At the r2SCAN+rVV10 level, C₁₂H₁₀Co₂O₁₁S₂ in #15 shows a Co 3d orbital occupancy per atom of 7.2, a mean energy of the filled cobalt 3d states measured from the valence band edge of -1.91 eV, a H 1s orbital occupancy per atom of 0.5, a mean energy of the filled hydrogen 1s states measured from the valence band edge of -7.74 eV, a C 2p orbital occupancy per atom of 2.3 and a mean energy of the filled carbon 2p states measured from the valence band edge of -5.62 eV.